With DFT-HSE06, we obtain for CoSb2 (Pnnm) (r2SCAN structure, axes c < a < b) a ρ₀λ product along a (constant mean free path approximation) of 39.7 ×10⁻¹⁶ Ω m², a resistivity–mean free path product for transport along b, constant-λ approximation of 56.9 ×10⁻¹⁶ Ω m², a resistivity–mean free path product for transport along c, constant-λ approximation of 12.8 ×10⁻¹⁶ Ω m² and a ρλ product (constant mean free path, from the direction-averaged conductivity) of 24.8 ×10⁻¹⁶ Ω m².

Calculations on an N atom (bonded to 2 C and Si, and to Si of the surface; one of 2 alike) of intact adsorbed SiH2(NMe2)2 on p(2×2) asymmetric-dimer reconstruction of clean Si(100) (θ = 0.85 nm⁻²) with PBEsol ΔSCF on r²SCAN+rVV10 geometries (remark: its lab check passed, but had no case like this; partly dissociated, with a bond stretched by over 18%) yield a N 1s BE (vs. E_vac of the adsorbate-free surface, one-point calibration to experiment) of 404.43 eV.

Calculations on 4-layer MoSe₂ with AbA BcB AbA BcB stacking (site letters run upward, cations lowercase and anions uppercase, doped between two symmetric gate electrodes, Fermi statistics at 300 K, nuclei fixed) with DFT (LDA) (remark: not checked against measurements) yield a carrier fraction in layer 3 (counted from the bottom) at 1×10¹³ cm⁻² hole doping of 0.35, a carrier fraction in layer 4 (counted from the bottom) at 1×10¹³ cm⁻² hole doping of 0.11, a carrier fraction in layer 1 (counted from the bottom) at 0.3×10¹³ cm⁻² hole doping of 0.12, a carrier fraction in layer 2 (counted from the bottom) at 0.3×10¹³ cm⁻² hole doping of 0.44, a carrier fraction in layer 3 (counted from the bottom) at 0.3×10¹³ cm⁻² hole doping of 0.35 and a carrier fraction in layer 4 (counted from the bottom) at 0.3×10¹³ cm⁻² hole doping of 0.09.

Calculations on the IDB* inversion domain boundary on (101̄0) in aluminium nitride (AlN) (P6₃mc) (ε_zz = +3% (z ∥ plane normal), enthalpy at the corresponding fixed σ_zz) with HSE06 on r²SCAN geometries (remark: not checked against measurements) yield a planar fault energy of 203 mJ/m².

Calculations on B on Se's site in GeAsSe (Pnna) with r²SCAN+rVV10 yield a nearest-neighbour distance d_NN of B (neighbour: Ge), charge +1 of 2.00 Å, a B displacement from the ideal lattice site, charge state +1 of 1.50 Å, a nearest-neighbour distance d_NN of B (neighbour: Ge), charge 0 of 2.04 Å, a B displacement from the ideal lattice site, charge state 0 of 1.52 Å, a nearest-neighbour distance d_NN of B (neighbour: Ge), charge -1 of 2.04 Å and a B displacement from the ideal lattice site, charge state -1 of 1.55 Å.

With HSE06 on r²SCAN geometries, we obtain for an extra Sc atom in amorphous SiO2 (charge 0, mean over cells' lowest sites) (remark: not checked against measurements; a learned potential made the glass) a solution energy referenced to the isolated Sc atom of -3.03 eV.

With detailed balance with unit sticking on r²SCAN+rVV10//rev-vdW-DF2, we obtain for CH₂CO_ads on iridium (211) (remark: the same calculation in rev-vdW-DF2 missed its lab check on binding energies) a log₁₀ of the desorption rate coefficient in s⁻¹ at 200 °C of -8.5, a log₁₀ of the desorption rate coefficient in s⁻¹ at 300 °C of -4.1 and a log₁₀ of the desorption rate coefficient in s⁻¹ at 400 °C of -1.1.

Calculations on splitting of Al(CH₂CHCH₂)(C₂H₅)₂* into Al(CH₂CHCH₂)(C₂H₅)* + C₂H₅* on the mixed aluminum/cobalt-terminated CoAl(110) surface with harmonic transition-state theory on RPBE//rev-vdW-DF2 (remark: close to its periodic image, so may depend on the cell's size; the barrier may be far too high, as the path may not begin at the reactant's lowest pose; the path may not begin at the reactant's pose) yield a log10 of the backward rate constant in site⁻¹ s⁻¹ at 300 °C and unit coverages of 3.4 and a log10 γ at 300 °C, γ = reaction probability per gas-surface collision of -2.9.

Calculations on the etch step *Zn + *SH + HBr(g) → *Zn-Br + H2S(g) (HBr turning SH into H2S) on zinc-blende ZnS(110), with one H2S for each top Zn, a third of them split into SH and H (1.22 nm² surface cell) with ωB97M-V//r²SCAN+rVV10 (remark: not checked against measurements; a barrierless path may exist; the product is barely a minimum; the reference surface relaxed to a lower form; the saddle covers only part of the step) yield a reverse activation energy from the adsorbed products of 0.03 eV.

Calculations on the CsCl-type RhAl(110) / about 10 Å of melt-quenched TaN / CsCl-type RhAl(110) junction (lowest-energy structure of 3 small-cell samples, stack written from bottom to top, close-packed directions parallel) with DFT-r2SCAN (remark: a learned potential made the glass) yield a mean Bader net charge q of the N atoms in the interfacial layer of -1.71 e and a mean Bader net charge q of the Ta atoms in the interfacial layer of 1.75 e.

With HSE06 (relaxed in HSE06), we obtain for O_i defect in amorphous In-Ga-Zn oxide, cation ratio In:Ga:Zn = 3:2:1 (at a site where it rests at charge 0 as a peroxide ion, with O bonded to Ga at 1.94 Å, Ga at 2.00 Å, and O bonded to Zn at 1.97 Å, Zn at 2.35 Å) (remark: a learned potential made the glass; not checked against measurements, and a related check on crystals missed; the RPA puts such levels lower in energy; one site in one model) a (0/2−) level's depth below the conduction band minimum of 0.88 eV.

Calculations on an O vacancy near the interface of amorphous Al2O3 on amorphous InGaZn4O7 (0.2 Å into the amorphous InGaZn4O7 from interface 2, at a site bonded to 1 Al + 1 In + 1 Zn, Fermi level at the VBM of amorphous InGaZn4O7, against O2 molecules) with DFT-r2SCAN (remark: one site in one model; a lower structure may be missing; not checked against measurements) yield a formation energy for a defect charge of +2 of 1.12 eV.

Calculations on wurtzite AlN with Sb on 33.3% of the cation sites (stress-free, one quasi-random Al32Sb16N48 cell, single domain) with DFT-r2SCAN (remark: the same calculation in r2SCAN+rVV10 missed its lab check; the gap is narrow, which makes responses unsure; functionals disagree widely) yield a d33 of 2.7 pm/V and a thin-film piezoelectric coefficient d33,f along c, substrate-clamped of 2.68 pm/V.

Calculations on an Al(Ga)-Nᵢ pair in hexagonal gallium mononitride (charge 0, spin 1/2, about C1 symmetry, nucleus: Ga with 4 N at 1.89 to 1.94 Å, 2.78 Å from the atom with the most spin) with DFT-HSE06 (remark: the isotropic part lacks core polarization) yield a smallest-magnitude principal value of the ⁶⁹Ga hyperfine tensor of 78.4 MHz, a gallium-69 hyperfine parameter along the principal axis of second-strongest coupling of 79.9 MHz and a gallium-69 hyperfine parameter along the principal axis of strongest coupling of 118 MHz.

Calculations on Mo(NH)F₅_ads + H_ads → Mo(NH)F₄_ads + HF_ads on Mo₂N(001) (β phase, Mo/N-terminated) with rev-vdW-DF2 (remark: this method puts whole depositions too far uphill) yield a reaction energy relative to isolated adsorbed species, without coadsorbate interactions of -0.79 eV.

Calculations on gaseous RuO2(OH) (name: hydroxodioxoruthenium) with ωB97X-D3(BJ) yield a zero-point energy of 0.525 eV, a lowest harmonic vibrational wavenumber of 189 cm-1 and a highest harmonic vibrational frequency of 3872 cm-1.